Calculated properties

amorphous InGaZnO_x (In/Ga/Zn molar ratio 5/1/6), Ga atom (bonded to 4 O; 3.24 Å from the defect) at an O vacancy (charge +2; the missing O was bonded to 2 In and 2 Zn; nearest metals Zn at 2.3 Å, In at 2.4 Å, Zn at 2.5 Å, In at 2.6 Å and Zn at 3.0 Å) by r²SCAN (remark: not checked against measurements; a learned potential made the glass; without the cell's charged background, about 0.2 eV higher per unit of positive charge; with the core hole its sign may differ) => initial-state Ga 1s binding energy relative to the average for gallium in the defect-free film 0.23 eV, initial-state gallium 1s core-electron binding energy minus that of the same atom without the defect 0.22 eV
InGaZnO4 (amorphous, quench rate = 270 K/ps), Ga atom (neighbours O at 1.85, 1.87 and 1.93 Å; H at 1.57 Å; nearest metal Zn at 3.00 Å; 1.57 Å from the defect) at an O vacancy holding one H (charge -1; as H on metal; the missing O was bonded to 2 In, 1 Ga and 1 Zn; nearest metals In at 1.9 Å, Ga at 1.9 Å, Zn at 2.0 Å, In at 2.7 Å and Ga at 3.6 Å) by r²SCAN (remark: not checked against measurements; a learned potential made the glass; it may ionize in a larger cell; metals trap two of the electrons, and in HSE06 such forms are almost never as stable as charge +1; without the cell's charged background, about 0.2 eV higher per unit of positive charge; with the core hole its sign may differ) => initial-state Ga 1s binding energy relative to the average for gallium in the defect-free film 0.26 eV, initial-state gallium 1s core-electron binding energy minus that of the same atom without the defect 0.03 eV
amorphous Ga2O3, Ga atom (bonded to 4 O and 1 H; to 5 O without the defect; 1.92 Å from the defect) at an O vacancy holding two H (charge +2; as one H on metal and a hydroxyl; the missing O was bonded to 4 Ga; nearest metals Ga at 1.8 Å, Ga at 2.1 Å, Ga at 2.2 Å, Ga at 2.4 Å and Ga at 3.3 Å) by r²SCAN (remark: not checked against measurements; a learned potential made the glass; without the cell's charged background, about 0.2 eV higher per unit of positive charge; with the core hole its sign may differ) => initial-state Ga 1s binding energy relative to the average for gallium in the defect-free film 0.27 eV, initial-state gallium 1s core-electron binding energy minus that of the same atom without the defect 0.34 eV
amorphous In-Ga oxide (In:Ga = 3:1), Ga atom (bonded to 4 O; 3.24 Å from the defect) at an O vacancy holding one H (charge +1; as H on metal; the missing O was bonded to 1 In and 2 Ga; nearest metals Ga at 1.8 Å, Ga at 2.2 Å, In at 2.3 Å, In at 3.2 Å and Ga at 3.2 Å) by r²SCAN (remark: not checked against measurements; a learned potential made the glass; without the cell's charged background, about 0.2 eV higher per unit of positive charge; with the core hole its sign may differ) => initial-state Ga 1s binding energy relative to the average for gallium in the defect-free film -0.18 eV, initial-state gallium 1s core-electron binding energy minus that of the same atom without the defect 0.03 eV
amorphous InGaZnO_x (In/Ga/Zn molar ratio 1/2/1), Ga atom (bonded to 4 O; 3.56 Å from the defect) at interstitial H (charge -1; as a hydroxyl; nearest metals Zn at 2.3 Å, Ga at 2.4 Å, Zn at 2.9 Å, In at 2.9 Å and Ga at 3.0 Å) by r²SCAN (remark: not checked against measurements; a learned potential made the glass; metals trap two of the electrons, and in HSE06 such forms are almost never as stable as charge +1; includes a lasting rearrangement of the glass; without the cell's charged background, about 0.2 eV higher per unit of positive charge; with the core hole its sign may differ) => initial-state Ga 1s binding energy relative to the average for gallium in the defect-free film -0.08 eV, initial-state gallium 1s core-electron binding energy minus that of the same atom without the defect 0.03 eV
amorphous In-Ga oxide (In:Ga = 2:1), Ga atom (bonded to 5 O; 2.57 Å from the defect) at interstitial H (charge +1; as a hydroxyl; nearest metals Ga at 2.5 Å, Ga at 2.6 Å, Ga at 2.6 Å, In at 2.8 Å and In at 2.9 Å) by r²SCAN (remark: not checked against measurements; a learned potential made the glass; without the cell's charged background, about 0.2 eV higher per unit of positive charge; with the core hole its sign may differ) => initial-state Ga 1s binding energy relative to the average for gallium in the defect-free film 0.13 eV, initial-state gallium 1s core-electron binding energy minus that of the same atom without the defect -0.13 eV
amorphous InGaZnO_x (In/Ga/Zn molar ratio 2/3/1), Ga atom (bonded to 4 O; 2.77 Å from the defect) at interstitial H (charge +1; as a hydroxyl; nearest metals Ga at 2.4 Å, Ga at 2.5 Å, Ga at 2.8 Å, Ga at 2.8 Å and In at 3.2 Å) by r²SCAN (remark: not checked against measurements; a learned potential made the glass; without the cell's charged background, about 0.2 eV higher per unit of positive charge; with the core hole its sign may differ) => initial-state Ga 1s binding energy relative to the average for gallium in the defect-free film -0.04 eV, initial-state gallium 1s core-electron binding energy minus that of the same atom without the defect 0.16 eV
amorphous InGaZnO_x (In/Ga/Zn molar ratio 1/4/1), Ga atom (neighbours O at 1.93, 1.95, 1.98 and 2.02 Å; H at 1.56 Å; nearest metal Ga at 3.01 Å; 1.56 Å from the defect) at interstitial H (charge -1; as H on metal; nearest metals Ga at 1.6 Å, Zn at 2.5 Å, Ga at 2.7 Å, In at 2.9 Å and In at 3.3 Å) by r²SCAN (remark: not checked against measurements; a learned potential made the glass; usually not the lowest form at this charge; without the cell's charged background, about 0.2 eV higher per unit of positive charge; with the core hole its sign may differ) => initial-state Ga 1s binding energy relative to the average for gallium in the defect-free film -0.19 eV, initial-state gallium 1s core-electron binding energy minus that of the same atom without the defect -0.76 eV